Simulation summary

Crystal; System; Method; Remark; Result
gaseous Co(C2H4)2; name: bis(ethylene)cobalt; ωB97M-V//ωB97X-D3(BJ); "not checked against measurements; the double hybrid and the other functionals disagree; spin-contaminated"; "vertical ionization energy 6.11 eV; adiabatic ionisation energy 5.86 eV"
gaseous BHF; name: fluorohydridoboron; r2SCAN-D4//ωB97X-D3(BJ); not checked against measurements; "vertical ionization energy 9.40 eV; EA_v -0.17 eV; EA_ad 0.12 eV; anion vertical electron detachment energy (VEDE) 0.41 eV"
gaseous W(CO)3(NH3); name: amminetricarbonyltungsten; ωB97M-V//ωB97X-D3(BJ); not checked against measurements; "vertical ionization energy 7.13 eV; EA_v 0.70 eV; EA_ad 0.86 eV; anion vertical electron detachment energy (VEDE) 1.02 eV"
gaseous BH2(NH3); name: amminedihydridoboron; ωB97M-V//ωB97X-D3(BJ); not checked against measurements; "vertical ionization energy 6.03 eV; adiabatic ionisation energy 5.54 eV; AEA to a weakly bound anionic complex of fragments 1.67 eV; VDE of the anionic complex of weakly interacting fragments 1.59 eV"
gaseous CoBr2; name: cobalt dibromide; ωB97M-V//ωB97X-D3(BJ); not checked against measurements; "vertical ionization energy 10.51 eV; EA_v 2.61 eV; EA_ad 2.67 eV; anion vertical electron detachment energy (VEDE) 2.78 eV"
gaseous Mo(PhEt); name: (ethylbenzene)molybdenum; r2SCAN-D4//ωB97X-D3(BJ); not checked against measurements; "vertical ionization energy 5.65 eV; adiabatic ionisation energy 5.64 eV; EA_v 0.56 eV; EA_ad 0.63 eV; anion vertical electron detachment energy (VEDE) 0.59 eV"
gaseous GaBr3(CO); name: tribromo(carbonyl)gallium; CCSD(T)//ωB97X-D3(BJ); not checked against measurements; "vertical ionization energy 10.61 eV; adiabatic ionisation energy 10.05 eV; EA_v 0.06 eV; EA_ad 1.83 eV; anion vertical electron detachment energy (VEDE) 2.90 eV"
gaseous SiMe(OEt)2; name: diethoxo(methyl)silicon; CCSD(T)//ωB97X-D3(BJ); not checked against measurements; "vertical ionization energy 7.25 eV; adiabatic ionisation energy 5.75 eV; EA_v 0.49 eV; EA_ad 1.21 eV; anion vertical electron detachment energy (VEDE) 1.98 eV"
gaseous Si(nBu)Cl3; name: butyltrichlorosilane; B2GP-PLYP-D3(BJ)//ωB97X-D3(BJ); not checked against measurements; "vertical ionization energy 10.71 eV; adiabatic ionisation energy 9.86 eV; anion vertical electron detachment energy (VEDE) 2.46 eV"
gaseous Sb(NH2)2; name: diamidoantimony; B2GP-PLYP-D3(BJ)//ωB97X-D3(BJ); not checked against measurements; "vertical ionization energy 6.84 eV; adiabatic ionisation energy 6.37 eV; EA_v 0.28 eV; EA_ad 0.86 eV; anion vertical electron detachment energy (VEDE) 1.06 eV"
gaseous O2CH; name: the neutral radical of the formato ligand; r2SCAN-D4//ωB97X-D3(BJ); not checked against measurements; "vertical ionization energy 11.87 eV; IE_ad (rearranged cation structure) 7.80 eV; EA_v 2.91 eV; anion vertical electron detachment energy (VEDE) 3.43 eV"
gaseous TaOI2; name: diiodooxotantalum; CCSD(T)//ωB97X-D3(BJ); not checked against measurements; "vertical ionization energy 8.45 eV; adiabatic ionisation energy 8.16 eV"
gaseous TiF2Cl; name: chlorodifluorotitanium; B2GP-PLYP-D3(BJ)//ωB97X-D3(BJ); -; vertical ionization energy 9.46 eV
gaseous GeH3(NHtBu); name: (tert-butylamino)germane; r2SCAN-D4//ωB97X-D3(BJ); not checked against measurements; "vertical ionization energy 8.28 eV; adiabatic ionisation energy 7.75 eV"
gaseous Si(NHtBu); name: (tert-butylamido)silicon; B2GP-PLYP-D3(BJ)//ωB97X-D3(BJ); not checked against measurements; "vertical ionization energy 6.33 eV; adiabatic ionisation energy 6.21 eV"
gaseous Ir(dmae)2; name: bis(2-dimethylaminoethoxo)iridium; r2SCAN-D4//ωB97X-D3(BJ); not checked against measurements; "vertical ionization energy 5.71 eV; adiabatic ionisation energy 5.53 eV"
gaseous MoCl4I; name: tetrachloroiodomolybdenum; ωB97M-V//ωB97X-D3(BJ); "not checked against measurements; unsure, as CCSD(T) disagrees"; vertical ionization energy 9.30 eV
gaseous W(O)H; name: hydridooxotungsten; B2GP-PLYP-D3(BJ)//ωB97X-D3(BJ); not checked against measurements; "vertical ionization energy 8.23 eV; adiabatic ionisation energy 7.75 eV; EA_v 1.35 eV"
gaseous Sn(NH2)2; name: diamidotin; PBE0-D3(BJ)//ωB97X-D3(BJ); not checked against measurements; "vertical ionization energy 8.64 eV; adiabatic ionisation energy 8.36 eV; EA_ad 0.14 eV; anion vertical electron detachment energy (VEDE) 0.59 eV"
gaseous MoOF4; name: tetrafluorooxomolybdenum; PBE0-D3(BJ)//ωB97X-D3(BJ); not checked against measurements; "vertical ionization energy 14.12 eV; adiabatic ionisation energy 13.19 eV; EA_v 2.81 eV; EA_ad 3.34 eV; anion vertical electron detachment energy (VEDE) 3.84 eV"
gaseous SiCl(OSiH3); name: chloro(siloxo)silicon; r2SCAN-D4//ωB97X-D3(BJ); not checked against measurements; "vertical ionization energy 9.60 eV; adiabatic ionisation energy 8.82 eV; EA_v 0.54 eV; EA_ad 0.87 eV; anion vertical electron detachment energy (VEDE) 1.15 eV"
gaseous CHI2; name: diiodomethyl radical; CCSD(T)//ωB97X-D3(BJ); not checked against measurements; "vertical ionization energy 7.71 eV; EA_v 0.95 eV; EA_ad 1.93 eV; anion vertical electron detachment energy (VEDE) 2.72 eV"
gaseous SrBr2; name: strontium dibromide; ωB97M-V//ωB97X-D3(BJ); not checked against measurements; "vertical ionization energy 9.79 eV; adiabatic ionisation energy 8.76 eV; EA_v 0.87 eV; EA_ad 1.06 eV; anion vertical electron detachment energy (VEDE) 1.19 eV"
gaseous HfCp(OMe)2; name: (cyclopentadienyl)dimethoxohafnium; ωB97M-V//ωB97X-D3(BJ); not checked against measurements; "vertical ionization energy 5.72 eV; adiabatic ionisation energy 5.59 eV"